Calculated properties

When a neutral Pb-on-Sn antisite in a sheet of PbSnSe2 (36-atom cell, from the pure elements) is calculated with rVV10, the defect formation energy is -0.03 eV.
We ran N12-SX on ordered Ge1.5Si1.5C (Pmm2) and found that its calculated VBM–CBM gap is 0.49 eV.
When the (001) surface of HoB12 (Fm-3m) (3.7 Å film) is calculated with PBEsol+U (remark: doubtful: the cell isn't fully relaxed), the WF is 5.86 eV. In experiments on HoB12 (phase not stated), the work function is 4.43 eV (compact sample, effective value at 1900 K, thermionic emission).
We ran B1WC on Bi-site Pb (PbBi) in trirutile-type Bi2MgO6 (6.25% Pb-doped) (remark: doubtful) and found that its total magnetization of the cell is 0.996 μB.
When the (110) surface of HfPdCuIn (F-43m) (6.8 Å film) is calculated with PBEsol, the WF is 4.35 eV.
We ran mBEEF on a film with its surfaces parallel to the (10-10) planes of SnPbS2 (approximately 8 Å thick, {211} in cubic notation, with mercury replacing the outermost lead) and found that its calculated VBM–CBM gap is 0.33 eV.
When a freestanding sheet of ordered MoSe1.5Te0.5 (Pm) (1-layer) is calculated with r2SCAN+rVV10 (remark: doubtful), the valence band maximum below the vacuum level is 5.39 eV.
When Ge-site Re (ReGe) in LiNbO3-type zinc metagermanate (R3c) (1/8 substitution) is calculated with evGW0@r2SCAN (remark: doubtful), the calculated widest gap in the density of states around EF is 2.074 eV.